crystal  symmetry  functional  remark  μ_spin(Tb) [Bohr magnetons]  lab value
hcp Tb  P63/mmc  vdW-DF3-opt2  4f moments left out  0.00  ordered moment 9.5 μB (hcp, for Tb, neutron diffraction)